Q: What does HSE06 on r²SCAN geometries give for an O atom (bonded to 1 Ga and 3 Zn; to 1 Ga and 2 Zn without the defect; 2.98 Å from the defect) at interstitial H (charge -1; as a hydroxyl; nearest metals Zn at 2.3 Å, In at 2.6 Å, Zn at 2.9 Å, In at 2.9 Å and Ga at 2.9 Å) in amorphous InGaZnO4 of low density (5.53 g/cm³) (remark: such values missed their lab check; a learned potential made the glass; metals trap two of the electrons, and in HSE06 such forms are almost never as stable as charge +1)?
A: The ¹⁷O C_Q is 2.85 MHz.